According to r2SCAN meta-GGA, Rb₂Tl₂PdO₆ [C2/m] (T/K = 600) has a lattice thermal conductivity within one 100 nm grain (a) of 1.5 W/(m K), a lattice thermal conductivity within one 100 nm grain (b) of 1.4 W/(m K) and a lattice thermal conductivity within one 100 nm grain (c) of 0.85 W/(m K).
At the r2SCAN+rVV10 level, EuI₂ [Pbca] (T/K = 300) shows a lattice thermal conductivity within one 100 nm grain (a) of 0.59 W/(m K), a lattice thermal conductivity within one 100 nm grain (b) of 0.40 W/(m K) and a lattice thermal conductivity within one 100 nm grain (c) of 0.69 W/(m K).